Computed values

Compound; Symmetry; Functional; Enthalpy of formation [eV atom⁻¹]
Al2Pd3La; P6/mmm; r²SCAN; -0.90